Calculated properties

We ran PBEsol on Si: the Si(001) surface with 1 Si and 4 H added, structure 1b87ad and found that its energy relative to the initial configuration is -0.81 eV.

When HfO2: monoclinic HfO2 with 3 O added, in charge state −2, structure 8d24aa is calculated with PBEsol, the energy relative to the initial configuration is 0.13 eV.

We ran PBEsol on SiC: 4H-SiC with 2 C, 1 F and 1 N added, in charge state +1, structure 0fb07e and found that its energy relative to the initial configuration is -3.71 eV.

We ran r2SCAN on ZrO2: monoclinic ZrO2 with 1 C, 1 N and 1 H added, and 1 O removed, structure fb5844 and found that its energy relative to the initial configuration is -2.87 eV.